1. ordered V₂Al₀.₅Ga₀.₅ (space group Cmmm, #65): PET-OMat-S (machine-learned potential) volume 14.1 Å³/atom